{"compound": "WSe2 (3 ML, layer sequence AbA BcB AbA)", "system": "sites labeled bottom to top, uppercase for anions and lowercase for cations", "method": "rev-vdW-DF2", "remark": "not checked against measurements", "mean on-site electrostatic potential of layer 2 with respect to that of layer 1 (layers labeled from the bottom) [mV]": -40.8, "mean on-site electrostatic potential of layer 3 with respect to that of layer 2 (layers labeled from the bottom) [mV]": 40.8}
{"compound": "low-density amorphous InGaZnO4 (5.53 g/cm³)", "system": "O atom (bonded to 1 In and 2 Ga at 1.84 to 2.15 Å), sample 6, generated by quenching, no defect introduced", "method": "HSE06 on r²SCAN geometries", "remark": "such values missed their lab check; a learned potential made the glass", "¹⁷O quadrupolar coupling constant C_Q [MHz]": 6.05}
{"compound": "the gas-phase reaction GeH3(NHtBu) → GeH3(NH2) + Me2C=CH2", "method": "ωB97M(2)//PBE0-D3(BJ)", "remark": "not checked against measurements", "enthalpy of reaction at 298 K [kJ/mol]": 65.7}
{"compound": "molybdenum in place of an ruthenium atom in amorphous Ru50Zr50", "system": "site-averaged", "method": "RPBE on r²SCAN geometries", "remark": "not checked against measurements; a learned potential made the glass; sites were chosen for an easy hop of the host's atom", "jump barrier into an adjacent ruthenium vacancy [eV]": 1.07}
{"compound": "wurtzite Ga0.75Sc0.25N with B on 4.17% of the cation sites", "system": "stress-free, one quasi-random Ga34Sc12B2N48 cell, single domain", "method": "LDA", "remark": "the same calculation in r2SCAN+rVV10 missed its lab check", "33 component of the piezoelectric strain tensor d [pm/V]": 9.4, "31 component of the piezoelectric strain tensor d [pm/V]": -3.8, "15 component of the piezoelectric strain tensor d [pm/V]": -3.2, "d33,f (clamped film, along c) [pm/V]": 5.82}
{"compound": "defect complex of N_O and F near the interface of amorphous Al2O3 on amorphous InGaZnO4", "system": "6.5 Å from interface 1 on the amorphous InGaZnO4 side", "method": "HSE06", "remark": "one site in one model; this method missed its lab check", "isotropic 14N hyperfine splitting constant of the atom bearing the most spin density, in the +2 charge state [MHz]": 25.2}
{"compound": "iridium deposition via IrH(PF3)4(g) + 1/4 CH3CH2OH(g) → Ir(s) + 4 PF3(g) + 1/2 CH4(g) + 1/4 H2O(g)", "method": "r²SCAN+rVV10//rev-vdW-DF2", "remark": "this method missed its lab check, putting depositions too far uphill", "reaction energy without zero-point or thermal corrections [eV]": 2.58, "Gibbs reaction energy at 200 °C, all gases at 1 bar each [eV]": -0.27, "Gibbs reaction energy at 300 °C, all gases at 1 bar each [eV]": -0.82, "Gibbs reaction energy at 400 °C, all gases at 1 bar each [eV]": -1.35}
{"compound": "amorphous Al2O3 with a surface fluorine density of 7.2 nm⁻²", "system": "O atom (bonded to H and C; donating an H bond to F) of intact adsorbed acetic acid, surface coverage 0.90 nm⁻²", "method": "r²SCAN on r²SCAN+rVV10 geometries", "remark": "one small patch, and a learned potential made the glass; the surface is metastable, as it has a lower form", "O Bader charge (ground state) [e]": -1.22, "final-state Bader charge of O, including the core-hole charge [e]": -0.72, "number of electrons gained by the adsorbate on core-hole formation from Bader analysis, which overestimates the charge transfer": 0.10}